DFT results

A surface Pt atom (bonded to 9 Pt, and to Si of the adsorbate; 0.2 Å above the adsorbate-free surface's top heavy atom) beside reacted SiMe3(NHSiMe3) (split into C5H16NSi2 (on Pt) and CH3 (on Pt)) on bare Pt(111) (coverage 0.94 per nm²) was studied in r²SCAN ΔSCF on r²SCAN+rVV10 geometries (remark: its lab check passed, but had no case like this; other products may be lower), where its EB(Pt 4f7/2) (EF = 0, calibrated to one experimental line) equals 71.49 eV, its Pt 4f7/2 chemical shift referenced to the substrate's own Pt 4f7/2 line equals 0.42 eV, its initial-state Pt 4f7/2 chemical shift referenced to the substrate signal equals -0.07 eV and its final-state (screening) contribution to the Pt 4f7/2 binding energy shift from the substrate line equals 0.49 eV.